Q: What does PBEsol give for tetragonal Ti4MnAu3 in P4/mmm?
A: The DOS near E_F (about ±0.4 eV) is 0.951 states/eV per atom and the spin polarization P close to the Fermi level is 0.88 %.

Task: estimate the MS-B86bl result for Bi substituting for Sb in InAlPSb in P3m1 (25% Bi).
Answer: DOS near E_F (about ±0.4 eV) 0.106 states/eV per atom

Q: What does HSE06 give for V substituting for Ta in a sheet of Hf2TaS3Se3 (25% V)?
A: The DOS near E_F (about ±0.4 eV) is 0.204 states/eV per atom, the spin polarization P close to the Fermi level is -18.55 %, the total magnetization of the cell is 2.034 μ_B and the largest atomic spin magnetic moment is 2.289 μ_B.

Q: What does PBEsol give for Sb replacing Bi (Sb_Bi) (site 2 of 2) in tetragonal Ba8Bi5Te in I-4 (site fraction 1/10)?
A: The DOS near E_F (about ±0.4 eV) is 0.679 states/eV per atom.

Q: What does GFN1-xTB (tight binding) give for a neutral Ti antisite on the Pt site (Ti_Pt) in trigonal TiPt2S2Se4 in P-3m1 (cell size N_atoms = 36) (remark: doubtful: it relaxed to a cell whose proportions differ from the given one's by over 8%)?
A: The DOS near E_F (about ±0.4 eV) is 1.087 states/eV per atom.

Q: What does sX-LDA give for rhombohedral silver indium selenide in R-3m?
A: The DOS near E_F (about ±0.4 eV) is 0.222 states/eV per atom.

Task: estimate the PBEsol result for Ca replacing La (Ca_La) in tetragonal LaFeIrSi2 in I-4m2 (site fraction 1/5).
Answer: DOS near E_F (about ±0.4 eV) 0.586 states/eV per atom

Task: estimate the r²SCAN result for a neutral Cu-on-Ce antisite defect in InCu$_{2}$Ce in Fm$\bar{3}$m, cubic (32-atom cell).
Answer: DOS near E_F (about ±0.4 eV) 0.739 states/eV per atom, spin polarization P close to the Fermi level 40.09 % and largest atomic spin magnetic moment 0.789 μ_B

Q: What does SG4 give for Ag substituting for Zn (4-fold site) in SrAu2Zn2 in Cmme (1 in 12)?
A: The DOS near E_F (about ±0.4 eV) is 0.418 states/eV per atom.

Q: What does PBEsol give for Ti2ZnN MAX phase?
A: The DOS near E_F (about ±0.4 eV) is 0.544 states/eV per atom.

Task: estimate the r²SCAN result for orthorhombic Ti2Cr2CuTe8 in Imm2.
Answer: DOS near E_F (about ±0.4 eV) 0.322 states/eV per atom, spin polarization P close to the Fermi level 20.20 %, largest atomic spin magnetic moment 3.205 μ_B and energy of mixing ΔE_mix (reference states: Ti4CuTe8 and Cr4CuTe8, both in space group F-43m) -9.796 meV per atom

Q: What does r²SCAN give for a neutral Ta-site vacancy (V_Ta) (next to 12 Al) in tetragonal Ta2CuAl5 in P4/mmm (cell size N_atoms = 32)?
A: The DOS near E_F (about ±0.4 eV) is 0.407 states/eV per atom.

Task: estimate the SOGGA result for Ge substituting for Sb in TiMn2Sb in Fm-3m (1 in 8).
Answer: DOS near E_F (about ±0.4 eV) 0.811 states/eV per atom, spin polarization P close to the Fermi level -54.50 %, total magnetization of the cell 8.549 μ_B and largest atomic spin magnetic moment 0.810 μ_B

Task: estimate the r²SCAN result for hexagonal TiIrGe in P-6m2.
Answer: DOS near E_F (about ±0.4 eV) 0.613 states/eV per atom

Task: estimate the r²SCAN result for Cd replacing Si (Cd_Si) in A15 trimolybdenum silicide in Pm-3n (with 12.5% cadmium).
Answer: DOS near E_F (about ±0.4 eV) 0.466 states/eV per atom

Task: estimate the r²SCAN result for cubic Ga4AsBi3 in P-43m.
Answer: DOS near E_F (about ±0.4 eV) 0.061 states/eV per atom